tetragonal Nb₅W₃ (P4/mmm, tetragonal)
functional: r2SCAN
width of the hyperbolic range of photon energy: 0.00 eV
chroma C*: 2
lightness L*: 80.4
redness a*: 1
yellowness b*: 1
least plasma energy over polarisations: 6.00 eV

tetragonal CaRuGe (P4/nmm, tetragonal)
functional: r2SCAN
width of the hyperbolic range of photon energy: 0.06 eV
chroma C*: 6
lightness L*: 72
redness a*: 2
yellowness b*: 6
least plasma energy over polarisations: 1.08 eV

tetragonal Hf₂Ta₂Rh (I4/mmm, tetragonal)
functional: r2SCAN
width of the hyperbolic range of photon energy: 0.00 eV
chroma C*: 3
lightness L*: 77.9
redness a*: 3
yellowness b*: 0.0
least plasma energy over polarisations: 2.93 eV

hexagonal Pu₂ZnGa₃ (P6₃/mmc, hexagonal)
functional: r2SCAN
width of the hyperbolic range of photon energy: 0.00 eV
chroma C*: 4
lightness L*: 80
redness a*: 0.00
yellowness b*: 4
least plasma energy over polarisations: 3.54 eV

tetragonal ordered Mg₁.₅Hg₀.₅Au (P4/mmm, tetragonal)
functional: r2SCAN
width of the hyperbolic range of photon energy: 0.00 eV
chroma C*: 0.1
lightness L*: 96
redness a*: 0.00
yellowness b*: 0.0
least plasma energy over polarisations: 8.41 eV

orthorhombic Sr₃PtZn₃ (Imm2, orthorhombic)
functional: r2SCAN
width of the hyperbolic range of photon energy: 0.00 eV
chroma C*: 8
lightness L*: 82.8
redness a*: -4
yellowness b*: 7
least plasma energy over polarisations: 3.52 eV

1T-palladium disulfide
functional: r2SCAN
width of the hyperbolic range of photon energy: 0.00 eV
chroma C*: 3
lightness L*: 84
redness a*: -2
yellowness b*: -3
least plasma energy over polarisations: 2.83 eV

orthorhombic ordered HfGe₀.₅Si₀.₅ (Amm2, orthorhombic)
functional: r2SCAN
width of the hyperbolic range of photon energy: 0.00 eV
chroma C*: 1
lightness L*: 75
redness a*: 1
yellowness b*: 1
least plasma energy over polarisations: 3.31 eV

ZrTa2C3 (Immm)
functional: r2SCAN
width of the hyperbolic range of photon energy: 0.00 eV
chroma C*: 19
lightness L*: 64
redness a*: 16
yellowness b*: 12
least plasma energy over polarisations: 6.40 eV

HfTa3Si2 (Fmm2)
functional: r2SCAN
width of the hyperbolic range of photon energy: 0.00 eV
chroma C*: 1
lightness L*: 76.5
redness a*: 1
yellowness b*: 1
least plasma energy over polarisations: 2.91 eV

tetragonal Sc₄Bi₂O (I4/mmm, tetragonal)
functional: r2SCAN
width of the hyperbolic range of photon energy: 0.00 eV
chroma C*: 6
lightness L*: 64
redness a*: -1
yellowness b*: -6
least plasma energy over polarisations: 1.65 eV

tetragonal HfNi₂B₂ (I4/mmm, tetragonal)
functional: r2SCAN
width of the hyperbolic range of photon energy: 0.00 eV
chroma C*: 10
lightness L*: 80
redness a*: 1
yellowness b*: 10
least plasma energy over polarisations: 3.87 eV

rhombohedral Ti₃N (R3̄c, rhombohedral)
functional: r2SCAN
width of the hyperbolic range of photon energy: 0.00 eV
chroma C*: 6
lightness L*: 78
redness a*: -3
yellowness b*: 5
least plasma energy over polarisations: 2.40 eV

tetragonal hafnium silicon telluride (P4/nmm, tetragonal)
functional: r2SCAN
width of the hyperbolic range of photon energy: 0.14 eV
chroma C*: 4
lightness L*: 69
redness a*: -1
yellowness b*: -4
least plasma energy over polarisations: 1.44 eV

orthorhombic CuFeIrS₄ (Imma, orthorhombic)
functional: r2SCAN
width of the hyperbolic range of photon energy: 0.00 eV
chroma C*: 3
lightness L*: 66
redness a*: -2
yellowness b*: -2
share of sunlight that a flat surface absorbs: 61 %

orthorhombic Y₂Au (Pnma, orthorhombic)
functional: r2SCAN
width of the hyperbolic range of photon energy: 0.00 eV
chroma C*: 10
lightness L*: 77
redness a*: -3
yellowness b*: 9
least plasma energy over polarisations: 2.26 eV

Rh2HfSi (Cmcm)
functional: r2SCAN
width of the hyperbolic range of photon energy: 0.00 eV
chroma C*: 4
lightness L*: 77
redness a*: 3
yellowness b*: 3
least plasma energy over polarisations: 3.08 eV

HoSe2 (P4/nmm)
functional: r2SCAN+rVV10
width of the hyperbolic range of photon energy: 1.76 eV
chroma C*: 30
lightness L*: 64
redness a*: 15
yellowness b*: 25
least plasma energy over polarisations: 0.26 eV

orthorhombic Pd₂GaTe (Pmmn, orthorhombic)
functional: r2SCAN
width of the hyperbolic range of photon energy: 0.00 eV
chroma C*: 3.9
lightness L*: 77
redness a*: 3
yellowness b*: 2
least plasma energy over polarisations: 4.39 eV

tetragonal Pd₃Zn₅ (P4/mmm, tetragonal)
functional: r2SCAN
width of the hyperbolic range of photon energy: 0.00 eV
chroma C*: 7
lightness L*: 86
redness a*: 1
yellowness b*: 7
least plasma energy over polarisations: 6.12 eV

NbW5 (Cmmm)
functional: r2SCAN
width of the hyperbolic range of photon energy: 0.00 eV
chroma C*: 3
lightness L*: 79
redness a*: 2
yellowness b*: 3
least plasma energy over polarisations: 6.77 eV

cubic Nb₃W₅ (Im3̄m, cubic)
functional: r2SCAN
width of the hyperbolic range of photon energy: 0.00 eV
chroma C*: 3
lightness L*: 79
redness a*: 2
yellowness b*: 2
least plasma energy over polarisations: 7.58 eV

tetragonal Sc₄ZrN₄ (I4/m, tetragonal)
functional: r2SCAN
width of the hyperbolic range of photon energy: 0.00 eV
chroma C*: 19
lightness L*: 60.8
redness a*: 12
yellowness b*: 15
least plasma energy over polarisations: 2.57 eV

tetragonal MnNi₆Ge (P4/mmm, tetragonal)
functional: r2SCAN
width of the hyperbolic range of photon energy: 0.00 eV
chroma C*: 5
lightness L*: 84
redness a*: -2
yellowness b*: 5
least plasma energy over polarisations: 4.62 eV

V₂SnC MAX phase
functional: r2SCAN
width of the hyperbolic range of photon energy: 0.00 eV
chroma C*: 3
lightness L*: 73.2
redness a*: 3
yellowness b*: 0.0
least plasma energy over polarisations: 3.69 eV

MoIr2 (Pnma)
functional: r2SCAN
width of the hyperbolic range of photon energy: 0.00 eV
chroma C*: 2
lightness L*: 83
redness a*: 0.00
yellowness b*: -2
least plasma energy over polarisations: 3.54 eV

V-phase Nb₄Ni₄Si₇
functional: r2SCAN
width of the hyperbolic range of photon energy: 0.00 eV
chroma C*: 9
lightness L*: 76
redness a*: 0.00
yellowness b*: 9
least plasma energy over polarisations: 2.24 eV

orthorhombic SrPdGa₃ (Cmcm, orthorhombic)
functional: r2SCAN
width of the hyperbolic range of photon energy: 0.00 eV
chroma C*: 11
lightness L*: 82
redness a*: -1
yellowness b*: 11
least plasma energy over polarisations: 3.66 eV

monoclinic V₆GeC₃ (P2₁/m, monoclinic)
functional: r2SCAN
width of the hyperbolic range of photon energy: 0.00 eV
chroma C*: 4
lightness L*: 79
redness a*: 0.00
yellowness b*: 4
least plasma energy over polarisations: 2.49 eV

tetragonal Hg₂SnSiAs₄ (I4̄, tetragonal)
functional: r2SCAN
width of the hyperbolic range of photon energy: 0.00 eV
chroma C*: 5
lightness L*: 70
redness a*: 5
yellowness b*: -1
share of sunlight that a flat surface absorbs: 57 %

cubic AlTa₃N₄ (Pm3̄m, cubic)
functional: r2SCAN
width of the hyperbolic range of photon energy: 0.00 eV
chroma C*: 4
lightness L*: 97
redness a*: -1
yellowness b*: 4
least plasma energy over polarisations: 8.96 eV

orthorhombic Pd₅In₃ (Pbam, orthorhombic)
functional: r2SCAN
width of the hyperbolic range of photon energy: 0.00 eV
chroma C*: 6.3
lightness L*: 81
redness a*: 3
yellowness b*: 6
least plasma energy over polarisations: 4.06 eV